{"compound": "ZnPtHfMg", "space_group": "F4̄3m", "system": "-0.75% (001) biaxial strain", "method": "HSE12s", "lowest optical phonon at the zone centre (negative if imaginary) [cm⁻¹]": 93.06}
{"compound": "ZnAl3", "space_group": "P-6m2", "method": "r²SCAN", "remark": "without LO-TO splitting", "highest zone-center phonon frequency [cm⁻¹]": 303}